Simulation summary

When Cd4Se3Te (P3m1) is calculated with PBEsol, the mean atomic volume is 29.4 Å³/atom. When SnCuPF (P4/mmm) is calculated with CHGNet 0.3.0 (machine-learned potential), the lowest optical phonon frequency at Γ (imaginary shown as negative) is -266.6 1/cm. When Ge2PdRu (P21) is calculated with PBE, the mean atomic volume is 15.1 Å³/atom. When a sheet of SnGeSeTe (+3% uniaxial strain along a shortest lattice vector) is calculated with rev-vdW-DF2, the strain-induced change in total energy is 2.689 meV atom⁻¹ and the uniaxial stress (tension positive) is 1.299 N/m. We ran PBEsol on CoRuSi4 (P4/mmm) (at 16 GPa) and found that its average DOS within approximately ±0.2 eV of the Fermi level is 0.363 states/eV per atom. We ran WC on a nanosheet of CdNiTe4Ti (+0.5% biaxial strain in its plane) and found that its average DOS within approximately ±0.2 eV of the Fermi level is 0.818 states/eV per atom and its largest local magnetic moment (spin contribution) is 0.009 μB. When ordered Sc0.25In0.5Ga0.25N (Cm) (at 7.5 GPa) is calculated with PBEsol, the lattice constant a is 12.33 Å, the b-axis length is 3.376 Å, the lattice constant c is 5.849 Å, the density ρ is 6.176 g/cm3, the average nearest-neighbour interatomic distance is 2.007 Å and the minimum distance from Sc to its nearest neighbors is 2.027 Å. We ran r2SCAN+rVV10 on InS (P63/mmc) (started as NiAs type) and found that its DOS at EF is 0.311 states/eV per atom, its average vF is 7.525 10⁵ m/s and its total energy with respect to the P63/mmc structure is 184.3 meV atom⁻¹. When BiCK2O7P (P21/m) (+3% uniaxial strain along [100]) is calculated with HSE06@PBE, the computed bandgap energy is 5.38 eV. When ordered Ge0.125Si0.875 (Pmm2) is calculated with PBEsol, the mean atomic volume is 20.3 Å³/atom. When Zr4Al2SbP (Pm) (-1.5% biaxial strain in the (001) plane) is calculated with MACE-MPA-0 (machine-learned potential), the mean atomic volume is 19.1 Å³/atom. When IrMn3Mo3Pt (Pm) is calculated with vdW-DF-C09 (remark: doubtful: it includes the strain energy of another functional's geometry), the heat of formation is -0.09 eV atom⁻¹.